Within r2SCAN meta-GGA, V2Co2Zn (P4/mbm) is found to have a V 3d orbital occupancy per atom of 4.1, a centre of gravity of the occupied V 3d states with respect to the Fermi energy of -2.32 eV, a Co 3d orbital occupancy per atom of 7.9, a centre of gravity of the occupied Co 3d states with respect to the Fermi energy of -2.48 eV, a Zn 3d orbital occupancy per atom of 9.9 and a centre of gravity of the occupied Zn 3d states with respect to the Fermi energy of -7.42 eV.